DFT results

Within r2SCAN+rVV10, WRe₁₆OsAs₄₂ (Cm) is found to have a calculated density of 10.66 g/cc, a formation energy ΔEcp relative to the most competing phases of 16 meV per atom, an atomisation energy per atom of 4.61 eV per atom and a density of states at the Fermi energy of 0.19 per eV per atom.